Calculated properties

Within PBEsol, the anatase polymorph of TiO₂ with substitution of 1 Ti by Sc and 1 O by Cl in every 8 formula units (lowest arrangement found, stress-free, space group P1, the ideal anatase cell's axes a ≤ b) (remark: not checked against measurements; functionals give different space groups; the cell is polar, so this may be a frozen ferroelectric's response; includes local shifts around the defects) is found to have an ionic polarization calculated from formal charges of 9.1 μC/cm².

Within r2SCAN+rVV10, rutile TiO₂ with 1 Zn_Ti and 1 V_O per 16-f.u. cell (lowest arrangement found, stress-free, space group Cm, the ideal rutile cell's axes a ≤ b) (remark: not checked against measurements; the cell is polar, so this may be a frozen ferroelectric's response; undoped rutile TiO2 comes out much too soft; includes local shifts around the defects) is found to have an ionic polarization calculated from formal charges of 9.1 μC/cm².

Hf-doped Sr₃Ti₂O₇ (Ruddlesden-Popper phase, 2 Ti replaced per 2 formula units) (lowest arrangement found, stress-free, space group Cc, the ideal Ruddlesden-Popper cell's axes a ≤ b) was studied in PBEsol (remark: not checked against measurements; the cell is polar, so this may be a frozen ferroelectric's response; includes local shifts around the defects), where its ionic polarization calculated from formal charges equals 8.4 μC/cm².

Within LDA, the 16-formula-unit anatase TiO₂ cell containing 1 substitutional Y_Ti and 1 interstitial H_i (lowest arrangement found, stress-free, space group Pm, the ideal anatase cell's axes a ≤ b) (remark: not checked against measurements; the cell is polar, so this may be a frozen ferroelectric's response; its symmetry isn't settled; includes local shifts around the defects) is found to have an ionic polarization calculated from formal charges of 1.1 μC/cm².

the rutile phase of TiO₂ ((111) film strained 50% of the way to the lattice of SnO2, space group Cc, the ideal rutile cell's axes a ≤ b) was studied in LDA (remark: not checked against measurements; the cell is polar, so this may be a frozen ferroelectric's response; undoped rutile TiO2 comes out much too soft), where its ionic polarization calculated from formal charges equals 14.7 μC/cm².

perovskite BaTiO₃ with 2 substitutional Nb_Ti and 1 V_Ba in 8 formula units (lowest arrangement found, stress-free, space group Cm, pseudocubic axes a ≤ b ≤ c) was studied in LDA (remark: not checked against measurements; the cell is polar, so this may be a frozen ferroelectric's response; includes local shifts around the defects), where its ionic polarization calculated from formal charges equals 13.7 μC/cm².

rutile TiO2 with 1 Gd for Ti and 1 interstitial H in 8 formula units (lowest arrangement found, stress-free, space group P1, the ideal rutile cell's axes a ≤ b) was studied in PBEsol (remark: not checked against measurements; the cell is polar, so this may be a frozen ferroelectric's response; undoped rutile TiO2 comes out much too soft; includes local shifts around the defects), where its ionic polarization calculated from formal charges equals 19.3 μC/cm².

perovskite-type SrTiO₃ in which hafnium replaces 1 of the titanium atoms in 4 formula units ((001) film clamped to the lattice of LaNiO3, space group P4, pseudocubic axes a ≤ b) was studied in PBEsol (remark: not checked against measurements; for one orientation of the dopants; the cell is polar, so this may be a frozen ferroelectric's response; omits the quantum motion that keeps real SrTiO3 non-polar; includes local shifts around the defects), where its ionic polarization calculated from formal charges equals 15.5 μC/cm².